compound, theory, remark, result
phase III potassium nitrate (11-20)/tetragonal SmSF(001) heterointerface, r2SCAN+rVV10 with HSE06 band edges, 4f levels left out, valence-band edge of KNO3 above that of SmSF -2.06 eV; conduction-band edge of KNO3 above that of SmSF 0.95 eV
In3Pt on amorphous HfSiO4, r²SCAN, a learned potential made the glass; this method failed a lab check: effective work function on HfO₂, effective work function of the metal on the dielectric 4.222 eV
purple plague/aluminum arsenide (001) stack, r2SCAN with HSE06 band edges, this method failed a lab check: a barrier's change between two contacts on one III–V crystal; this method failed a lab check: a barrier's change between two nitrides or other such compounds on Si or Ge, electron barrier height 1.09 eV; hole barrier height 0.90 eV
Pm-3n Nb3Te(100) on I4/mcm Nb5Si3(100), r2SCAN+rVV10, -, ideal work of separation 4.17 J/m2; shortest interfacial contact distance 2.56 Å; contact potential across the interface -0.87 eV
Y0.8Mg0.2O1.4/gallium nitride heterojunction, r2SCAN with hybrid band edges, a learned potential made the glass; this method failed a lab check: barrier for electrons, conduction-band offset ΔE_c (Y0.8Mg0.2O1.4 minus GaN) 1.629 eV
orthorhombic germanium selenide (001)/monoclinic copper germanium selenide (010) junction, r2SCAN+rVV10, -, ideal work of separation 0.45 J/m2; shortest interfacial contact distance 2.40 Å; interfacial dipole 0.03 eV
beryllium oxide/4H-SiC heterojunction, r2SCAN with hybrid band edges, a learned potential made the glass; this method failed a lab check: barrier for electrons, conduction-band offset ΔE_c (BeO minus 4H-SiC) 2.532 eV
ML lead iodide/thallium(10-10), r2SCAN+rVV10, -, unrelaxed separation energy per unit area 0.261 J/m2; interlayer spacing at the contact 3.225 Å; work function Φ of the contact 3.658 eV; vacuum level shift on adding the 2D layer 0.079 eV